First-principles data

amorphous InZnO_x (In/Zn = 1/5), O atom (bonded to 2 In and 1 Zn; 3.28 Å from the defect) at interstitial H (charge -1; as H on metal; nearest metals Zn at 1.7 Å, Zn at 1.7 Å, Zn at 2.9 Å, Zn at 3.1 Å and Zn at 3.2 Å)
functional: DFT (r2SCAN)
remark: such values missed their lab check; a learned potential made the glass; usually not the lowest form at this charge
oxygen-17 quadrupolar coupling C_Q: 4.58 MHz
asymmetry parameter of the nuclear quadrupole interaction: 0.31

a-InGaZnO (In:Ga:Zn = 1:3:6), O atom (bonded to 1 Ga and 2 Zn; 3.30 Å from the defect) at an O vacancy holding two H (charge 0; as two H on metals; the missing O was bonded to 4 Zn; nearest metals Zn at 1.8 Å, Zn at 2.1 Å, Zn at 2.4 Å, Zn at 2.8 Å and Ga at 3.4 Å)
functional: LAK on r2SCAN geometries
remark: such values missed their lab check; a learned potential made the glass
oxygen-17 quadrupolar coupling C_Q: 4.73 MHz

amorphous GaZnO_x (Ga/Zn = 2/1), O atom (bonded to 1 Ga and 3 Zn at 1.88 to 2.47 Å), quenched structure 3, no defects
functional: r2SCAN with semicore states
remark: such values missed their lab check; a learned potential made the glass
oxygen-17 quadrupolar coupling C_Q: 3.34 MHz

amorphous GaZnO_x (Ga/Zn = 5/1), O atom (bonded to 2 Ga and 1 Zn at 1.84 to 1.97 Å), quenched structure 3, no defects
functional: r2SCAN with semicore states
remark: such values missed their lab check; a learned potential made the glass
oxygen-17 quadrupolar coupling C_Q: 5.70 MHz

a-InGaZnO (In:Ga:Zn = 5:1:3), O atom (bonded to 2 In and 1 Zn; to 3 In and 1 Zn without the defect; 3.44 Å from the defect) at an O vacancy (charge +2; the missing O was bonded to 3 In and 1 Zn; nearest metals Zn at 2.1 Å, In at 2.5 Å, In at 2.6 Å, In at 2.8 Å and Zn at 3.1 Å)
functional: DFT (r2SCAN)
remark: such values missed their lab check; a learned potential made the glass; includes a lasting rearrangement of the glass
oxygen-17 quadrupolar coupling C_Q: 4.43 MHz
asymmetry parameter of the nuclear quadrupole interaction: 0.69

a-Ga2O3, O atom (bonded to 3 Ga; 2.73 Å from the defect) at an O vacancy (charge 0; the missing O was bonded to 3 Ga; nearest metals Ga at 1.4 Å, Ga at 1.5 Å, Ga at 2.3 Å, Ga at 3.3 Å and Ga at 3.3 Å)
functional: LAK on r2SCAN geometries
remark: such values missed their lab check; a learned potential made the glass
oxygen-17 quadrupolar coupling C_Q: 6.03 MHz

amorphous In-Zn oxide (In:Zn = 1:3), O atom (bonded to 4 Zn at 1.93 to 2.04 Å), defect-free, quenched sample 5
functional: LAK on r2SCAN geometries
remark: such values missed their lab check; a learned potential made the glass
oxygen-17 quadrupolar coupling C_Q: -1.71 MHz

amorphous In-Ga-Zn oxide (In:Ga:Zn = 2:1:2), O atom (bonded to 2 In and 2 Zn; 3.12 Å from the defect) at interstitial H (charge -1; as a hydroxyl; nearest metals Zn at 2.4 Å, Zn at 2.5 Å, In at 2.7 Å, In at 2.9 Å and In at 3.0 Å)
functional: HSE06 on r2SCAN geometries
remark: such values missed their lab check; a learned potential made the glass; it may ionize in a larger cell; metals trap two of the electrons, and in HSE06 such forms are almost never as stable as charge +1; includes a lasting rearrangement of the glass
oxygen-17 quadrupolar coupling C_Q: -1.65 MHz

amorphous GaZnO_x (Ga/Zn = 1/1), O atom (of a hydroxyl; neighbours Ga at 1.88 Å (which has 5 O), Zn at 2.12 Å (4 O); H at 0.970 Å; 0.97 Å from the defect) at interstitial H (charge +1; as a hydroxyl; nearest metals Ga at 2.4 Å, Zn at 2.7 Å, Ga at 2.8 Å, Zn at 2.8 Å and Ga at 3.4 Å)
functional: LAK on r2SCAN geometries
remark: such values missed their lab check; a learned potential made the glass; the sign means little, as η is near 1
oxygen-17 quadrupolar coupling C_Q: -7.01 MHz
asymmetry parameter of the nuclear quadrupole interaction: 0.99

amorphous InGaO_x (In/Ga = 1/2), O atom (bonded to 1 In and 2 Ga; 2.84 Å from the defect) at interstitial H (charge -1; as H on metal; nearest metals In at 1.7 Å, In at 2.3 Å, Ga at 3.0 Å, In at 3.1 Å and Ga at 3.1 Å)
functional: LAK on r2SCAN geometries
remark: such values missed their lab check; a learned potential made the glass; usually not the lowest form at this charge
oxygen-17 quadrupolar coupling C_Q: 4.86 MHz

amorphous InZnO_x (In/Zn = 2/1), O atom (bonded to 3 In and 1 Zn; 3.17 Å from the defect) at interstitial H (charge +1; as a hydroxyl; nearest metals In at 2.6 Å, Zn at 2.6 Å, In at 2.7 Å, In at 2.7 Å and In at 3.0 Å)
functional: DFT (r2SCAN)
remark: such values missed their lab check; a learned potential made the glass; includes a lasting rearrangement of the glass
oxygen-17 quadrupolar coupling C_Q: 2.43 MHz
asymmetry parameter of the nuclear quadrupole interaction: 0.73

a-InGaZnO (In:Ga:Zn = 3:2:1), O atom (bonded to 3 In and 1 Ga; to 2 In and 1 Ga without the defect; 3.96 Å from the defect) at interstitial H (charge -1; as a hydroxyl; nearest metals Ga at 2.3 Å, Ga at 2.5 Å, In at 2.6 Å, In at 3.1 Å and In at 3.2 Å)
functional: LAK on r2SCAN geometries
remark: such values missed their lab check; a learned potential made the glass; metals trap two of the electrons, and in HSE06 such forms are almost never as stable as charge +1; includes a lasting rearrangement of the glass
oxygen-17 quadrupolar coupling C_Q: -1.88 MHz

a-InGaZnO (In:Ga:Zn = 2:3:1), O atom (bonded to 2 Ga and 1 Zn at 1.83 to 2.03 Å), quenched structure 3, no defects
functional: LAK on r2SCAN geometries
remark: such values missed their lab check; a learned potential made the glass
oxygen-17 quadrupolar coupling C_Q: 5.36 MHz

amorphous InGaO_x (In/Ga = 3/1), O atom (bonded to 4 In; 2.75 Å from the defect) at interstitial H (charge +1; as a hydroxyl; nearest metals Ga at 2.4 Å, In at 2.6 Å, In at 2.7 Å, In at 2.8 Å and In at 3.1 Å)
functional: LAK on r2SCAN geometries
remark: such values missed their lab check; a learned potential made the glass; the sign means little, as η is near 1
oxygen-17 quadrupolar coupling C_Q: -2.18 MHz

amorphous InGaO_x (In/Ga = 1/1), O atom (bonded to 1 In and 2 Ga; to 2 In and 2 Ga without the defect; 3.07 Å from the defect) at interstitial H (charge -1; as H on metal; nearest metals Ga at 1.5 Å, In at 2.3 Å, Ga at 3.2 Å, In at 3.3 Å and Ga at 3.3 Å)
functional: DFT (r2SCAN)
remark: such values missed their lab check; a learned potential made the glass; usually not the lowest form at this charge
oxygen-17 quadrupolar coupling C_Q: 3.18 MHz
asymmetry parameter of the nuclear quadrupole interaction: 0.29

a-InGaZnO (In:Ga:Zn = 5:1:6), O atom (bonded to 2 In and 2 Zn; 3.80 Å from the defect) at interstitial H (charge -1; as a hydroxyl; nearest metals In at 2.6 Å, In at 2.6 Å, In at 2.6 Å, Ga at 2.7 Å and Zn at 2.9 Å)
functional: LAK on r2SCAN geometries
remark: such values missed their lab check; a learned potential made the glass; it may ionize in a larger cell; metals trap two of the electrons, and in HSE06 such forms are almost never as stable as charge +1; includes a lasting rearrangement of the glass
oxygen-17 quadrupolar coupling C_Q: 5.27 MHz

a-InGaZnO (In:Ga:Zn = 2:1:3), O atom (neighbours Ga at 1.86 Å (which has 4 O), Zn at 1.89 Å (4 O), Zn at 2.02 Å (4 O); 3.76 Å from the defect) at an O vacancy holding one H (charge -1; as H on metal; the missing O was bonded to 2 In and 1 Ga; nearest metals Ga at 2.0 Å, In at 2.4 Å, In at 2.4 Å, Zn at 3.1 Å and Ga at 3.1 Å)
functional: HSE06 on r2SCAN geometries
remark: such values missed their lab check; a learned potential made the glass; it may ionize in a larger cell; metals trap two of the electrons, and in HSE06 such forms are almost never as stable as charge +1; includes a lasting rearrangement of the glass; the sign means little, as η is near 1
oxygen-17 quadrupolar coupling C_Q: 3.07 MHz
asymmetry parameter of the nuclear quadrupole interaction: 0.97

a-InGaZnO (In:Ga:Zn = 1:1:2), O atom (bonded to 2 Ga and 1 Zn; to 1 Ga and 2 Zn without the defect; 2.66 Å from the defect) at an O vacancy with one H 4.3 Å away (charge -1; as H on metal; the missing O was bonded to 2 In and 2 Zn; the metals nearest to the vacant site are In at 1.7 Å, Zn at 1.9 Å, Zn at 2.0 Å, Zn at 2.6 Å and Zn at 3.3 Å)
functional: DFT (r2SCAN)
remark: such values missed their lab check; a learned potential made the glass; it may ionize in a larger cell; metals trap two of the electrons, and in HSE06 such forms are almost never as stable as charge +1; includes a lasting rearrangement of the glass; the sign means little, as η is near 1
oxygen-17 quadrupolar coupling C_Q: 4.42 MHz
asymmetry parameter of the nuclear quadrupole interaction: 0.92

amorphous InZnO_x (In/Zn = 1/1), O atom (bonded to 4 In; to 3 In without the defect; 3.82 Å from the defect) at interstitial H (charge -1; as a hydroxyl; nearest metals Zn at 2.6 Å, Zn at 2.6 Å, In at 2.7 Å, In at 2.7 Å and Zn at 3.0 Å)
functional: DFT (r2SCAN)
remark: such values missed their lab check; a learned potential made the glass; it may ionize in a larger cell; metals trap two of the electrons, and in HSE06 such forms are almost never as stable as charge +1; includes a lasting rearrangement of the glass
oxygen-17 quadrupolar coupling C_Q: 4.16 MHz
asymmetry parameter of the nuclear quadrupole interaction: 0.21

a-InGaZnO (In:Ga:Zn = 2:1:1), O atom (bonded to 2 In and 1 Ga; 3.85 Å from the defect) at an O vacancy with one H 3.7 Å away (charge -1; as H on metal; the missing O was bonded to 1 In, 1 Ga and 1 Zn; the metals nearest to the vacant site are In at 2.2 Å, In at 2.6 Å, Ga at 3.3 Å, Zn at 3.6 Å and Ga at 3.8 Å)
functional: DFT (r2SCAN)
remark: such values missed their lab check; a learned potential made the glass; it may ionize in a larger cell; metals trap two of the electrons, and in HSE06 such forms are almost never as stable as charge +1; includes a lasting rearrangement of the glass
oxygen-17 quadrupolar coupling C_Q: 4.85 MHz
asymmetry parameter of the nuclear quadrupole interaction: 0.52

amorphous GaZnO_x (Ga/Zn = 1/2), O atom (bonded to 2 Ga and 1 Zn; 2.37 Å from the defect) at an O vacancy (charge +2; the missing O was bonded to 4 Zn; nearest metals Zn at 2.2 Å, Zn at 2.6 Å, Zn at 2.8 Å, Ga at 3.1 Å and Zn at 3.3 Å)
functional: HSE06 on r2SCAN geometries
remark: such values missed their lab check; a learned potential made the glass; includes a lasting rearrangement of the glass
oxygen-17 quadrupolar coupling C_Q: 4.56 MHz

amorphous GaZnO_x (Ga/Zn = 1/5), O atom (bonded to 4 Zn; 2.83 Å from the defect) at interstitial H (charge -1; as H on metal; nearest metals Zn at 1.6 Å, Zn at 1.8 Å, Zn at 3.0 Å, Zn at 3.0 Å and Zn at 3.2 Å)
functional: DFT (r2SCAN)
remark: such values missed their lab check; a learned potential made the glass; usually not the lowest form at this charge
oxygen-17 quadrupolar coupling C_Q: -2.10 MHz
asymmetry parameter of the nuclear quadrupole interaction: 0.76

a-InGaZnO (In:Ga:Zn = 1:3:2), O atom (bonded to 1 In, 1 Ga and 2 Zn; 3.71 Å from the defect) at an O vacancy holding two H (charge +2; as one H on metal and a hydroxyl; the missing O was bonded to 1 Ga and 3 Zn; nearest metals Zn at 1.8 Å, Zn at 1.9 Å, Ga at 2.2 Å, Zn at 2.9 Å and Ga at 3.3 Å)
functional: DFT (r2SCAN)
remark: such values missed their lab check; a learned potential made the glass
oxygen-17 quadrupolar coupling C_Q: 2.36 MHz
asymmetry parameter of the nuclear quadrupole interaction: 0.77

a-InGaZnO (In:Ga:Zn = 1:4:1), O atom (bonded to 1 In and 2 Ga at 1.84 to 2.23 Å), quenched structure 4, no defects
functional: r2SCAN with semicore states
remark: such values missed their lab check; a learned potential made the glass
oxygen-17 quadrupolar coupling C_Q: 5.13 MHz